formula & space group & case & method & result \\
\hline
calcium gallate & Pna2$_{1}$ & electrons & HSE06 + spin-orbit coupling & thermopower at 300 K for a doping level of 1e+18 cm⁻³ -367 μV/K; thermopower at 300 K for a doping level of 1e+19 cm⁻³ -180 μV/K; thermopower at 300 K for a doping level of 1e+20 cm⁻³ -53 μV/K \\
LaAlIrO6 & P-31c & - & r²SCAN & vibrational Helmholtz energy A$_{vib}$ at 50 K 71 meV atom⁻¹; vibrational Helmholtz energy A$_{vib}$ at 100 K 69 meV atom⁻¹; vibrational Helmholtz energy A$_{vib}$ at 200 K 60 meV atom⁻¹; vibrational Helmholtz energy A$_{vib}$ at 298 K 44 meV atom⁻¹; vibrational Helmholtz energy A$_{vib}$ at 600 K -40 meV atom⁻¹; vibrational Helmholtz energy A$_{vib}$ at 1000 K -206 meV atom⁻¹ \\
AgBi$_{2}$Se$_{3}$Cl & P2$_{1}$/m & electrons & HSE06 + spin-orbit coupling & maximum PF/τ at 300 K with a Seebeck coefficient of at least 100 μV/K in magnitude 6.9 ×10¹⁰ W/(m K² s) \\
lanthanum oxyorthosilicate & P2$_{1}$/c & - & r²SCAN & single-axis rms displacement u$_{rms}$ (La, 298 K) 0.075 Å; single-axis rms displacement u$_{rms}$ (Si, 298 K) 0.069 Å; single-axis rms displacement u$_{rms}$ (O, 298 K) 0.093 Å \\